Simulation summary

When triclinic SnCdNa₂Se₃S (#1) is calculated with PBEsol, the electron band mass is 0.23 m₀.

When orthorhombic InLaSe₂ (#31) is calculated with HSE06, the volume is 27 A^3/atom.

We ran PET-OMAD-S (machine-learned potential) on cubic PtTiSi (#216) and found that its G_Hill is 68.29 GPa, its aggregate Young's modulus Y (VRH) is 181.8 GPa, its C11 is 243.0 GPa, its C12 is 147.4 GPa, its C44 is 86.74 GPa and its Γ-point frequency of the computational cell's topmost phonon branch is 373.7 cm⁻¹.

When Hf2TaNbC4 (P2/m) is calculated with vdW-DF2, the DOS near EF (about ±0.2 eV) is 0.339 states/eV per atom.

When monoclinic VTaNb₂C₂ (#8) is calculated with PET-OMat-S (machine-learned potential), the ΔHf is -0.5 eV/atom.

When triclinic Au₄Se₄Br₃Cl (#1) is calculated with HSE06+D3(BJ), the bulk modulus B0 is 26 GPa.

When rhombohedral TaLaCa₂O₆ (#148) is calculated with SevenNet-0 (machine-learned potential), the ΔHf is -3.1 eV/atom.

We ran HSE06 on hexagonal AlGa₇ (#187) and found that its computed band gap is 0.0 eV.